{"compound": "hexagonal MnNiGe", "space_group": "P63/mmc", "system": "(11-20) surface, 8.2 Å film", "method": "DFT-PBE", "surface energy per unit area [J m⁻²]": 1.41}
{"compound": "RuNiGe2(001)", "space_group": "P2_1/m", "system": "6.3 Å film", "method": "DFT-PBE", "remark": "doubtful: it includes the strain energy of another functional's geometry", "surface energy per unit area [J m⁻²]": 1.53}
{"compound": "NiAl5(100)", "space_group": "Cmmm", "system": "3.9 Å film", "method": "EAM (force field)", "surface energy per unit area [J m⁻²]": 1.13}
{"compound": "PtZnAl4(100)", "space_group": "I422", "system": "9.2 Å film", "method": "PET-OMat-S (machine-learned potential)", "surface energy per unit area [J m⁻²]": 0.92}
{"compound": "TaMo4", "space_group": "R-3m", "system": "(0001) surface, 18.2 Å film", "method": "DFT-PBE", "remark": "doubtful: it includes the strain energy of another functional's geometry", "surface energy per unit area [J m⁻²]": 2.96}
{"compound": "CuNi3Sn2(001)", "space_group": "Immm", "system": "12.8 Å film", "method": "MACE-MPA-0 (machine-learned potential)", "surface energy per unit area [J m⁻²]": 0.83}
{"compound": "ZnTe", "space_group": "F-43m", "system": "(110) surface, 17.2 Å film", "method": "DFT (r2SCAN)", "remark": "doubtful: it includes the strain energy of another functional's geometry", "surface energy per unit area [J m⁻²]": 0.32, "measured": "surface energy 0.56 J/m² ((110) face, fracture energy, fracture experiments)"}
{"compound": "MoCrAl(110)", "space_group": "I4mm", "system": "4.3 Å film", "method": "DFT-PBE", "remark": "doubtful: it includes the strain energy of another functional's geometry", "surface energy per unit area [J m⁻²]": 2.15}
{"compound": "anatase-type ZrO2(110)", "system": "5.7 Å film", "method": "DFT-PBE", "remark": "doubtful: it includes the strain energy of another functional's geometry", "surface energy per unit area [J m⁻²]": 1.32, "measured": "ZrO2 (monoclinic, P21/c): mean surface energy 2.9 J/m² (surface enthalpy, hydrated surface, averaged over facets, calorimetry on nanoparticles)"}
{"compound": "BiPd(10-10)", "space_group": "P6_3/mmc", "system": "3.7 Å film", "method": "DFT-PBEsol", "surface energy per unit area [J m⁻²]": 0.71}
{"compound": "Hf5ZrN6(100)", "space_group": "C2/m", "system": "4.8 Å film", "method": "DFT (r2SCAN)", "remark": "doubtful: it includes the strain energy of another functional's geometry", "surface energy per unit area [J m⁻²]": 3.13}
{"compound": "B3N2As(100)", "space_group": "C2/m", "system": "5.4 Å film", "method": "DFT (LDA)", "remark": "doubtful: it includes the strain energy of another functional's geometry", "surface energy per unit area [J m⁻²]": 0.36}
{"compound": "hcp Cu(10-10)", "system": "10.9 Å film", "method": "DFT (r2SCAN)", "remark": "doubtful: it includes the strain energy of another functional's geometry", "surface energy per unit area [J m⁻²]": 1.61, "measured": "Cu (Fm-3m): mean surface energy 1.72 J/m² (solid at melting point)"}
{"compound": "LaCuOSe(100)", "space_group": "P4/nmm", "system": "8.0 Å film", "method": "DFT-PBEsol", "surface energy per unit area [J m⁻²]": 0.79}
{"compound": "B2 RuAl", "space_group": "Pm-3m", "system": "(110) surface, 8.4 Å film", "method": "DFT (LDA)", "remark": "doubtful: it includes the strain energy of another functional's geometry", "surface energy per unit area [J m⁻²]": 2.64}
{"compound": "GaAlNP(11-20)", "space_group": "P3m1", "system": "7.0 Å film", "method": "PBE+D4", "remark": "doubtful: it includes the strain energy of another functional's geometry", "surface energy per unit area [J m⁻²]": 0.73}